Simulation summary

compound; symmetry; theory; remark; result
cubic CrIr3; Pm-3m; DFT (PBEsol); without LO-TO splitting; top optical phonon 187 cm-1
trigonal Mg3S2Te; P3m1; DFT-LDA; -; "elastic constant C13 34.63 GPa; elastic constant C33 86.12 GPa; elastic constant C44 11.99 GPa; Poisson's ratio (Hill average) 0.361; longitudinal speed of sound in a polycrystal 4.975 km/s; transverse speed of sound in a polycrystal 2.321 km/s"